Computed values

We ran r²SCAN on TaIr/ZnSe(001) and found that its interfacial energy is 1.18 J m-2.